First-principles data

Compound  Space group  System  Theory  Calculated direct band gap [eV]  Elastic strain energy [meV/atom]  Tangential stress [GPa]
Ag2 C1 O3  No. 11  shear strain of +2.25% between the [001] and [010] directions  HSE06  2.811  0.408  0.442